crystal  space group  theory  unscreened plasma energy of the conduction electrons [eV]  minimum unscreened plasma energy over polarizations [eV]  lowest bulk plasmon energy [eV]  plasmonic figure of merit −ε′/ε″ at 633 nm  solar absorptance αs (opaque) [%]  T_lum (film thickness 10 nm) [%]
Ba2PdAuIn4  Amm2  r2SCAN  3.83  3.34  9.84  0.07  42  28